Calculated properties

Fe2PtNi in I-4m2 by HSEsol => calculated band-gap energy 0.0 eV
BaMnP2Se8 in P-3, (10-10) surface, film 15.8 angstroms in thickness by hybrid DFT (HSE06) => calculated band-gap energy 0.3 eV
WNi3Zn2 in P4/mmm, (101) surface, film 12.9 angstroms in thickness by hybrid DFT (HSE06) => calculated band-gap energy 0.0 eV
CdSiN2 in Pna21, (010) surface, film 6.7 angstroms in thickness by DFT (LDA) => calculated band-gap energy 1.5 eV